Task: estimate the r²SCAN+D3(BJ) result for Au₂AgZn (P4/mmm, No. 123).
Answer: mean atomic volume 16.2 Å3/atom

Q: What does HSE06 give for SrTiPt₂Ga (I4̄m2, No. 119) (-1.5% biaxial strain in the (001) plane) (remark: without LO-TO splitting)?
A: The highest Γ-point phonon frequency is 240 cm-1.